DFT results

Task: estimate the r2SCAN+rVV10 result for the band of the Si-O stretch of O bonded to Hf and Si (mixed with the Hf-O stretch of O bonded to Hf and Si; one mode per cell) at the reacting site before the step O-Hf(C5H5)2Cl* + H2O → O-Hf(C5H5)2(OH)* + HCl (earlier: HfCp2Cl2 binds at O-H and loses Cl as HCl) on α-cristobalite SiO₂(101) surface with 4.9 single silanol groups per nm² (simulation cell of 1.6 nm²) (remark: such values missed their lab check in r2SCAN+rVV10).
Answer: harmonic vibrational frequency 1045 1/cm and harmonic wavenumber after deuteration (H → D) 1043 1/cm